Simulation summary

DFT (PBE) predicts that a Zn_In center (site 1 of 4) in AlGaIn2As2P2 [P1] (1 in 8) has a calculated largest Eg near the Fermi energy of 0.599 eV and a calculated energy separation between the highest filled and lowest empty states of 0.000 eV.
DFT (PBEsol) predicts that the (11-20) ordered InAs0.5Sb0.5 surface [P3m1] (8.9 Å film) has a surface energy per unit area of 0.38 J/m².